Simulation summary

Crystal & Space group & System & Functional & Remark & Result \\
\hline
ZrB$_2$ & #191 & Re atom occupying a Zr lattice site (Re$_\text{Zr}$) & r2SCAN & - & q$_{Bader}$(Re) 0.47 e; local magnetic moment on Re 0 μ_B; relaxation volume ΔV$_{rel}$ -6.5 Å^3; nearest Re–B separation 2.52 angstrom; nearest Re–Zr separation 3.15 angstrom \\
reaction iPr-dad* → CH3CH(CH3)NCHCHNC(CH3)CH3* + H* on Ni(111) & - & iPr-dad: 1,4-diisopropyl-1,4-diazabutadiene & RPBE//rev-vdW-DF2 & - & forward activation barrier from the adsorbed reactant 0.98 eV; transition-state energy relative to the gas-phase reactant 0.89 eV \\
AlN(10-10) with one NH$_2$ adsorbed at each top-layer Al site and one H at each top-layer N site & - & F atom (in F5W; bonded to W; accepting 2 H bonds from N; one of 4 alike) of reacted WF6 (split into F5H2NW (with NH2 from the slab, on N) and F (on Al)), coverage 1.08 per nm² & PBEsol ΔSCF on r2SCAN+rVV10 geometries & its lab check passed, but had no case like this; other products may be lower & F 1s binding energy (referenced to the vacuum level of the adsorbate-free surface, calibrated to one measured line) 689.17 eV \\
W & #229 & ordered Ge-for-W substitution (1 per 16 W sites), neutral W15Ge cell of symmetry Pm-3m, in tension along [100], other stresses relaxed & PBEsol & not checked against measurements; earlier instabilities weren't tested & ideal tensile strength (first maximum of the true stress) 23.7 GPa; critical engineering strain ε$_c$ at peak tensile stress 12.5 %; solute-induced relative change in the host's ideal strength in tension -20.4 % \\
bare surface of noncrystalline Al$_2$O$_3$ & - & etch step CF4(g) → CF3 (on 1 Al and 1 O) + F (on 1 Al) (CF4 breaking its C-F bond), 1.11 nm² cell & r2SCAN+rVV10 & one patch of a glass that a learned potential made & zero-point energy correction to the barrier relative to the adsorbed reactant -0.03 eV; ZPE correction to E$_{TS}$ (referenced to the separated reactants) -0.01 eV; ZPE correction to the reactant adsorption energy 0.02 eV; zero-point term in the energy of reaction, referenced to the separated reactants 0.02 eV \\
GaSb & - & vacancy–B defect pair (V$_\text{Ga}$–B$_\text{Ga}$), in the lowest form on its migration path & HSE06 & not checked against measurements & relaxation volume (charge state -3, electron reservoir at the VBM) -44.9 Å^3; relaxation volume ΔV$_{rel}$ of the -3 charge state, Fermi energy at the conduction band edge -118.4 Å^3 \\
β-Si$_3$N$_4$(0001) with NH$_2$ and NH coverages of 6.0 and 6.0 nm⁻² & - & gain peak (mostly the N-H stretch of hydrogen-bonded NH bonded to two Si) in the infrared difference spectrum (after less before, reacting groups only, field normal to the surface, 20 cm-1 line width) of the step N-H* + HfI4 → N-HfI3* + HI, 1.5 nm² cell & r2SCAN+rVV10 & not checked against measurements; the product may have lower forms & ΔI$_{IR}$ gained per cell (equal-height single line) 36 km/mol \\
diamond (C) & - & substitutional Ru (Ru$_\text{C}$), charge -1, spin 1/2, about C3v symmetry, nucleus: Ru with 12 C at 1.81 to 2.58 Å, part of the defect and with the most spin & DD-PBE0 on HSE06 geometries & transition-metal guests' couplings missed their lab check; the orbital term is left out, and may be large & one third of the trace of the ¹⁰¹Ru hyperfine tensor -9.08 MHz; ¹⁰¹Ru anisotropic hyperfine constant b (A∥ = a + 2b) -48.8 MHz \\
La/V co-substituted Pca2₁ HfO$_2$ (La on 9.38% of cation sites, V on 9.38% of cation sites) & - & stress-free, one quasi-random Hf26La3V3O64 cell, single domain, axis 1 the long one and 3 along the polarization as counted from fluorite & r2SCAN+rVV10 & not checked against measurements; the polar phase is strongly distorted & d33 piezoelectric coefficient -6.6 pm/V; d31 piezoelectric coefficient -45.4 pm/V; d32 piezoelectric coefficient -2.6 pm/V; d15 piezoelectric coefficient -26.7 pm/V; d24 piezoelectric coefficient 10.6 pm/V; film piezoelectric modulus d33,f under substrate clamping, along c -9.85 pm/V \\
self-supporting (101)-cut sheet of tetragonal anatase (I41/amd) TiO$_2$ made up of 6 layers of cations & - & 2×1 cell, bare, doped with 2 Nd for Ti and 1 O vacancy per 39 Å² cell, dopants in the outermost cation layer & r2SCAN on r2SCAN+rVV10 geometries & the same calculation in r2SCAN+rVV10 missed its lab check & Nd dopant segregation energy from the center of the film (negative favors segregation) -0.175 eV per Nd \\
the gas-phase ligand exchange ScCp2Cl + Al(CH3)3 → Sc(CH3)Cp2 + Al(CH3)2Cl & - & - & collision-limit rate theory on ωB97M-V//ωB97X-D3(BJ) & not checked against measurements; no saddle was found, and the real rate may be far lower & upper-bound log₁₀[k$_∞$(100 °C)/(cm³ molec⁻¹ s⁻¹)] -17.8; upper-bound log₁₀[k$_∞$(200 °C)/(cm³ molec⁻¹ s⁻¹)] -15.9; upper-bound log₁₀[k$_∞$(300 °C)/(cm³ molec⁻¹ s⁻¹)] -14.7; upper-bound log₁₀[k$_∞$(400 °C)/(cm³ molec⁻¹ s⁻¹)] -13.8 \\
Ta_4/ML-WS$_2$ (ML = monolayer) & - & lowest form found, unreacted with the surface & r2SCAN+rVV10 & this method missed its lab check; the intact adatom is only metastable; rests on an intact structure that is metastable against reacting with the surface; the program warned about an electronic state & −E$_{form}$ per atom of the adsorbed cluster, relative to isolated adatoms (positive = stable) 2.75 eV; energy to remove one atom from the cluster as an isolated adatom 3.91 eV \\
Au(100) surface carrying 8.9 adsorbed sulfur atoms per nm², with no termination before adsorption & - & reaction H2S(g) → S(surface) + H2(g), 1.34 nm² cell & r2SCAN+rVV10 & this method missed its lab check; a rebuilt layer, which a real surface needn't reach & coverage-averaged reaction energy, 0 → this coverage -0.24 eV \\
quartz (SiO$_2$) & #154 & vacancy–Zr defect pair (V$_\text{Si}$–Zr$_\text{Si}$), in its lowest form at each charge & DD-r2SCAN & not checked against measurements & (0/-1) acceptor level above the valence band 3.86 eV \\
substitutional Ir impurity at a lattice site 3.0 Å beneath the (100) surface of Mo & - & - & RPBE on rescaled rev-vdW-DF2 geometries & the same calculation in rev-vdW-DF2 missed its lab check on pure metals & Ir_Mo defect formation energy with chemical potentials from solid Ir and solid Mo 0.34 eV; solute segregation energy (zero at the corresponding site 4.6 Å deep, negative where this site is more stable) 0.26 eV \\
CH$_3$C(CH$_2$)NCCHN adsorbed on CoSi$_2$(110) exposing both Co and Si atoms & - & - & RPBE//rev-vdW-DF2 & the same calculation in rev-vdW-DF2 missed its lab check & formation energy relative to CH$_4$(g), NH$_3$(g) and H$_2$(g) 7.70 eV \\
non-crystalline In–Ga–Zn oxide with [In]:[Ga]:[Zn] = 2:1:2 & - & O atom (of a hydroxyl; neighbours Zn at 2.03 Å (which has 5 O), Zn at 2.20 Å (4 O), In at 2.28 Å (5 O); H at 0.968 Å; 0.97 Å from the defect) at interstitial H (charge +1; as a hydroxyl; nearest metals Zn at 2.5 Å, Zn at 2.6 Å, In at 2.8 Å, In at 2.8 Å and In at 3.2 Å) & LAK on r2SCAN geometries & such values missed their lab check; a learned potential made the glass; includes a lasting rearrangement of the glass & ¹⁷O C_Q -6.20 MHz; quadrupolar asymmetry 0.45 \\
ZnO & - & N–Cu defect pair (N$_\text{O}$–Cu$_\text{Zn}$), charge +3, spin 1/2, about Cs symmetry, nucleus: Cu with 2 O at 1.81 Å and 1 N at 1.88 Å, part of the defect, 1.88 Å from the atom with the most spin & HSE06 & transition-metal guests' couplings missed their lab check; may be spin-contaminated; much of the isotropic part may be the PAW potential's error; the orbital term is left out, and may be large & Fermi contact contribution to the ⁶³Cu hyperfine coupling 38.5 MHz \\
a-InZnO (In:Zn = 2:1) & - & In atom (neighbours O at 2.07, 2.07, 2.12 and 2.17 Å; H at 1.88 Å; nearest metal In at 3.14 Å; 1.88 Å from the defect) at an O vacancy holding one H (charge +1; as H on metal; the missing O was bonded to 3 In; nearest metals In at 2.1 Å, In at 2.2 Å, In at 2.5 Å, Zn at 3.1 Å and Zn at 3.1 Å) & r2SCAN ΔSCF & not checked against measurements; a learned potential made the glass; without the cell's charged background, about 0.2 eV higher per unit of positive charge & indium 3d core-level binding energy minus its mean value in the film without defects -0.05 eV \\
cristobalite-like GeSe$_2$ & #122 & Au in an interstitial position (Au$_\text{i}$) & HSE06 & a lower state may be missing; this method missed its lab check on levels & emission linewidth at 300 K for hole capture by the 0 charge state 0.49 eV \\
second transition state in the aqueous cleavage of the Si-C bond of Si(OSiH3)2(OH)-CH3 (a cluster model of a low-k organosilicate) by water (helped by NH3) & - & 3 further explicit waters, etchant at 1 mol/L, associative path; at this point: Si-C breaks and H transfer & ωB97M-V/SMD//B3LYP-D4 & - & Si-C Wiberg bond order (bond to the leaving group) 0.23; IAO partial charge of the central Si 1.86 e; IAO charge q(C) of the leaving atom -1.01 e \\
c-BN & - & H–vacancy defect pair (H$_\text{i}$–V$_\text{N}$), charge +1, nearly C3v symmetry, local vibrational mode: the only one, mainly a stretch of B-H & r2SCAN & the curve has a second well; the harmonic and anharmonic values are both rough & 1D anharmonic fundamental frequency along this mode 1895 cm^-1; anharmonic fundamental frequency with H replaced by D 1459 cm^-1; frequency ratio r = ω_H/ω$_D$ including anharmonicity 1.299; percentage change in wavenumber from harmonic to anharmonic -13.6 % \\
monoclinic HfO2 & P21/c & W on Hf's site & DD-RSH-CAM & - & shortest W–O bond length, q = -3 2.03 angstrom; off-center distance of the W dopant, charge state -3 0.65 angstrom; shortest W–O bond length, q = -4 2.08 angstrom; off-center distance of the W dopant, charge state -4 0.66 angstrom \\
A-La$_2$O$_3$ & - & Y–Ge defect pair (Y$_\text{La}$–Ge$_\text{La}$), charge 0, spin 1/2, about Cs symmetry, nucleus: La with 7 O at 2.38 to 2.72 Å, 3.91 Å from the atom with the most spin, mean of 2 alike & PBEsol on HSE06 geometries & this charge is never the stable one & integrated spin magnetization in the atom's Voronoi volume 0.007 electrons \\
NH$_2$NH adsorbate on Ir(211) precovered with ethylcyclopentadienyl at an areal density of 1.6 nm⁻² & - & 1.82 nm² cell & optB88-vdW//rev-vdW-DF2 & the same calculation in rev-vdW-DF2 missed its lab check on clean surfaces; the clean surface's cell may differ in width & adsorption energy relative to that on the clean surface (positive = destabilized) 0.22 eV \\
bare Cu(110) & - & ordered monolayer of the thiol C18H38S (R-SH → RS* + ½ H2, R = octadecyl), 5.58 molecules per nm², 1 per cell & optB88-vdW on rev-vdW-DF2 geometries & not checked against measurements; without the metal adatoms that real thiolates bind; a thicker slab binds a little more weakly & energy change per molecule on reaction of the gas with the uncoated surface (negative if energy is released) -3.46 eV \\
ScSi & Cmcm & antisite disorder, long-range order parameter 0.75, where 1 is ordered and 0 random, atoms at rest, averaged over directions & r2SCAN + Kubo-Greenwood on PBEsol geometries & not checked against measurements; the lattice partly rebuilt itself on relaxing; a cell changed shape, which a film might not allow; not fully relaxed & residual electrical resistivity 202 uOhm cm \\
cubic SrTiO3 (Pm-3m) with Nb on 3.7% of the Ti sites (6.2×10²⁰ cm⁻³) & - & periodic array of neutral dopants, at the undoped r2SCAN lattice, no spin-orbit coupling & TASK on r2SCAN geometries & not checked against measurements; forms that distort the whole host were lower & free electrons per dopant 1 \\
bare GaP(110) & - & etch step CF3I(g) → CF2 (on 1 Ga) + F (on 1 Ga) + I (on 1 P) (CF3I breaking its C-I bond), 1.25 nm² cell & RPBE//r2SCAN+rVV10 & not checked against measurements & activation barrier relative to the adsorbed state 1.45 eV; ΔE$_{TS}$ (relative to the separated reactants) 1.49 eV; activation energy of the reverse reaction 1.03 eV; overall barrier height, max(E$_j$ − E$_i$) for state j after state i 1.49 eV \\
polar orthorhombic (Pca21) Hf0.25Zr0.75O2 with Ca on 6.25% of the cation sites and compensating vacancies on 3.12% of the O sites & - & stress-free, one quasi-random Zr23Hf7Ca2O62 cell, uniform polarization reversal with the polar and spacer layers swapping roles & r2SCAN & the same calculation in r2SCAN+rVV10 missed its lab check; real films switch at far lower fields & E$_c$,int from the path's maximum slope, forward direction 7.0 MV/cm; intrinsic coercive field from the maximum slope of the switching path, backward 2.8 MV/cm \\
gas-phase reaction Ta(CH$_3$)$_3$Cl$_2$ + HCl → Ta(CH$_3$)$_2$Cl$_3$ + CH$_4$ & - & - & transition-state theory with Eckart tunneling on ωB97M-V//ωB97X-D3(BJ) & this method missed its lab check on rates & common logarithm of the limiting high-pressure reaction probability per collision at 100 °C -9.1; common logarithm of the limiting high-pressure reaction probability per collision at 200 °C -8.0; common logarithm of the limiting high-pressure reaction probability per collision at 300 °C -7.3; common logarithm of the limiting high-pressure reaction probability per collision at 400 °C -6.7 \\
o-Hf$_{0.5}$Zr$_{0.5}$O$_2$(100) on a-SiO$_2$ & - & O vacancy (charge 0; 5.8 Å into the amorphous SiO2 from the interface; nearest its centre are Si at 1.2 Å, Si at 1.3 Å and O at 2.1 Å) in a stack & PBEsol on HSE06 geometries & atoms' shifts narrowly missed their lab check; one small model of the interface; the alloy is an ordered stand-in & initial-state ΔBE(Si 2p) due to the defect (single atom, 2nd highest ΔBE of 3 site types 3.8 Å from defect center) -0.02 eV; initial-state ΔBE(Si 2p) due to the defect (single atom, highest ΔBE of 3 site types 3.8 Å from defect center) 0.06 eV; initial-state ΔBE(O 1s) due to the defect (avg. of 2 atoms, 4.0 Å from defect center) -0.07 eV \\